DFT results

When N<sub>2</sub>H<sub>4</sub>(ads) on C<sub>6</sub>H<sub>6</sub>-precovered Mo(110) with a C<sub>6</sub>H<sub>6</sub> areal density of 1.7 × 10^14 cm⁻² (surface cell area 1.75 nm²) is calculated with rev-vdW-DF2 (remark: this method missed its lab check on clean surfaces; the clean surface's cell may differ in width), the coverage-induced change in adsorption energy from the clean surface (positive if weaker) is 0.35 eV.

We ran RPBE//rev-vdW-DF2 on CH<sub>3</sub>CHOH on acac-precovered Rh(111) (1.9 acac/nm²) (1.57 nm² cell, acac: acetylacetonate) (remark: the same calculation in rev-vdW-DF2 missed its lab check on clean surfaces; the clean surface's cell may differ in width) and found that its coverage-induced change in adsorption energy from the clean surface (positive if weaker) is 0.41 eV.